Within transition-state theory on HSE06-D3(BJ)//r2SCAN+rVV10 with a ωB97M-V cluster correction, the etch step (*O)2SiF2 + CH3F(g) → (*O)SiF3 + *OCH3 (CH3F breaking the Si-O back bond) on α-quartz SiO2(0001) with 9.7 F per nm² (1.44 nm² cell) (remark: r2SCAN+rVV10 missed its lab check on barriers) is found to have a log₁₀ of the barrier-crossing rate (s⁻¹ per free site) from the gas phase at 25 °C and 1 Torr of -44.9, a log₁₀ of the barrier-crossing rate (s⁻¹ per free site) from the gas phase at 250 °C and 1 Torr of -25.1, a log₁₀ of the barrier-crossing rate (s⁻¹ per free site) from the gas phase at 600 °C and 1 Torr of -14.3, a common logarithm of the rate coefficient in s⁻¹ for crossing the barrier from the adsorbed state at 25 °C of -37.5 and a common logarithm of the rate coefficient in s⁻¹ for crossing the barrier from the adsorbed state at 250 °C of -16.8.